Computed values

| formula | method | remark | reaction energy E_rxn, non-interacting separate adsorbates [eV] |
|---|---|---|---|
| the reaction Al(CH3)3Cl* → Al(CH3)3* + Cl* on Rh(111) | r2SCAN+rVV10//rev-vdW-DF2 | this method puts whole depositions too far uphill; a pose with a barely broken bond is lower; the slab's lower magnetic state isn't used | -1.56 |